Calculated properties

r2SCAN meta-GGA gives orthorhombic SrCaZnAsP (#36) a nearest neighbours (Zn–As) of 2.53 Å, a nearest neighbours (Zn–P) of 2.55 Å, a nearest neighbours (Ca–As) of 2.88 Å and a nearest neighbours (Sr–As) of 3.12 Å. r²SCAN+U predicts that SrMo3O6(PO4)2 (P21/m) has a nearest neighbours (P–O) of 1.51 Å, a nearest neighbours (Mo–O) of 1.68 Å and a nearest neighbours (Sr–O) of 2.53 Å. r2SCAN meta-GGA predicts that monoclinic NiTi₂S₄ (#12) has a nearest neighbours (Ni–S) of 2.36 Å and a nearest neighbours (Ti–S) of 2.41 Å. r²SCAN+U predicts that orthorhombic In₂MoSbO₈ (#65) has a nearest neighbours (Mo–O) of 1.89 Å, a nearest neighbours (Sb–O) of 1.95 Å and a nearest neighbours (In–O) of 2.11 Å. r2SCAN meta-GGA predicts that BaY2ZnO5 (Pnma) has a nearest neighbours (Zn–O) of 1.97 Å, a nearest neighbours (Y–O) of 2.29 Å and a nearest neighbours (Ba–O) of 2.70 Å. r²SCAN+U gives monoclinic ZnFeSi₂O₆ (#15) a nearest neighbours (Si–O) of 1.61 Å, a nearest neighbours (Zn–O) of 1.90 Å and a nearest neighbours (Fe–O) of 2.03 Å. r²SCAN+U+rVV10 predicts that Rb2MnCl4 (I4/mmm) has a nearest neighbours (Mn–Cl) of 2.51 Å and a nearest neighbours (Rb–Cl) of 3.23 Å. r²SCAN+U predicts that cubic Er₂V₂O₇ (#227) has a nearest neighbours (V–O) of 1.93 Å and a nearest neighbours (Er–O) of 2.15 Å. r2SCAN meta-GGA gives Cu2C3S3 (P-1) a nearest neighbours (C–C) of 1.40 Å, a nearest neighbours (C–S) of 1.75 Å and a nearest neighbours (Cu–S) of 2.24 Å. r2SCAN meta-GGA gives orthorhombic HoIrGe₂ (#71) a nearest neighbours (Ge–Ge) of 2.45 Å, a nearest neighbours (Ir–Ge) of 2.45 Å, a nearest neighbours (Ho–Ge) of 2.92 Å and a nearest neighbours (Ho–Ir) of 3.15 Å. r²SCAN+rVV10 predicts that Zr(HPO3)2 (P-3m1) has a nearest neighbours (H–P) of 1.40 Å, a nearest neighbours (P–O) of 1.52 Å and a nearest neighbours (Zr–O) of 2.07 Å. r²SCAN+U predicts that cubic Mn₁₅O₂₀Br₆ (#225) has a nearest neighbours (Mn–O) of 1.90 Å and a nearest neighbours (Mn–Br) of 2.83 Å. r2SCAN meta-GGA gives SrTa2O6 (C2/m) a nearest neighbours (Ta–O) of 1.82 Å and a nearest neighbours (Sr–O) of 2.51 Å. r²SCAN+rVV10 gives monoclinic CoInTiS₃ (#11) a nearest neighbours (Co–S) of 2.23 Å, a nearest neighbours (Ti–S) of 2.38 Å and a nearest neighbours (In–S) of 2.86 Å. r²SCAN+U gives monoclinic NaCo(SO₄)F·2H₂O (#11) a nearest neighbours (H–O) of 0.98 Å, a nearest neighbours (S–O) of 1.46 Å, a nearest neighbours (Co–F) of 2.01 Å and a nearest neighbours (Na–F) of 2.22 Å. r2SCAN meta-GGA predicts that Cr3S4-type FeTi₂S₄ has a nearest neighbours (Fe–S) of 2.41 Å and a nearest neighbours (Ti–S) of 2.42 Å. r2SCAN meta-GGA predicts that hexagonal Y₃IrAl₃Si₂ (#189) has a nearest neighbours (Ir–Al) of 2.64 Å, a nearest neighbours (Al–Si) of 2.72 Å and a nearest neighbours (Y–Ir) of 2.88 Å. r²SCAN+rVV10 gives monoclinic Ba₂Bi₂O₂Te₃ (#12) a nearest neighbours (Bi–O) of 2.11 Å, a nearest neighbours (Ba–O) of 2.63 Å and a nearest neighbours (Bi–Te) of 3.10 Å. r2SCAN meta-GGA gives rhombohedral Li₂Ta₄O₁₁ (#167) a nearest neighbours (Ta–O) of 1.96 Å and a nearest neighbours (Li–O) of 1.99 Å. r²SCAN+rVV10 gives spinel MgSc₂Te₄ a nearest neighbours (Mg–Te) of 2.76 Å and a nearest neighbours (Sc–Te) of 2.93 Å. r²SCAN+U+rVV10 gives V3O7 (Pmmn) a nearest neighbours (V–O) of 1.58 Å. r2SCAN meta-GGA predicts that winstanleyite (titanium tellurite) has a nearest neighbours (Te–O) of 1.88 Å and a nearest neighbours (Ti–O) of 1.96 Å. r²SCAN+rVV10 gives monoclinic RbVP₂S₇ (#5) a nearest neighbours (P–S) of 2.01 Å, a nearest neighbours (V–S) of 2.42 Å and a nearest neighbours (Rb–S) of 3.43 Å. r2SCAN meta-GGA gives KPrO2 (R-3m) a nearest neighbours (Pr–O) of 2.44 Å and a nearest neighbours (K–O) of 2.85 Å. r2SCAN meta-GGA gives hexagonal CsSmO₂ (#194) a nearest neighbours (Sm–O) of 2.39 Å and a nearest neighbours (Cs–O) of 3.09 Å. r²SCAN+U predicts that orthorhombic MnGeF₄ (#31) has a nearest neighbours (Ge–F) of 1.88 Å and a nearest neighbours (Mn–F) of 2.06 Å. r2SCAN meta-GGA predicts that rhombohedral Sr₃ErRhO₆ (#167) has a nearest neighbours (Rh–O) of 2.08 Å, a nearest neighbours (Er–O) of 2.25 Å and a nearest neighbours (Sr–O) of 2.51 Å. r2SCAN meta-GGA predicts that cubic zinc sulfate (ZnSO₄) (#216) has a nearest neighbours (S–O) of 1.46 Å and a nearest neighbours (Zn–O) of 1.91 Å. r²SCAN+rVV10 gives hexagonal NaBaP (#189) a nearest neighbours (Na–P) of 3.02 Å and a nearest neighbours (Ba–P) of 3.27 Å. r2SCAN meta-GGA predicts that monoclinic FeOSe (#14) has a nearest neighbours (O–Se) of 1.93 Å and a nearest neighbours (Fe–O) of 2.10 Å. r²SCAN+U gives CdCrF6 (R-3) a nearest neighbours (Cr–F) of 1.83 Å and a nearest neighbours (Cd–F) of 2.23 Å. r²SCAN+U predicts that rhombohedral Ba₂NiRuO₆ (#166) has a nearest neighbours (Ru–O) of 1.92 Å, a nearest neighbours (Ni–O) of 2.01 Å and a nearest neighbours (Ba–O) of 2.86 Å.